r²SCAN predicts that orthorhombic SrSn (#63) has a states at the Fermi level of 0.37 per eV per atom.